formula & case & method & remark & orders of magnitude by which uptake on W(110) is faster than on Si$_{3}$N$_{4}$ at 250 °C & orders of magnitude by which uptake on W(110) is faster than on Si$_{3}$N$_{4}$ at 400 °C \\
\hline
W(110) (bare) against a-Si$_{3}$N$_{4}$ terminated by NH$_{2}$ at 4.3 per nm² and NH at 4.3 per nm² & initial uptake of MoOF4 after the inhibitor acetylacetone (enol) (100 Pa; a full layer wherever it stays), p$_{precursor}$ = 10 Pa & transition-state theory on r²SCAN+rVV10 (no better than guessing on published processes) & this method missed its lab check on sticking probabilities; first steps on ideal surfaces, not a film's selectivity; one patch of a glass that a learned potential made; the slab has a lower form; this approach missed its lab check on selectivity; uptake on W(110) may be too high & 0.0 & -0.1 \\